| Compound | Symmetry | Case | Method | Theoretical smallest direct gap [eV] |
|---|---|---|---|---|
| Pb₂BiNbO₆ | Pmm2, No. 25 | in the unit cell of Ba₂BiNbO₆ | revTPSS | 1.655 |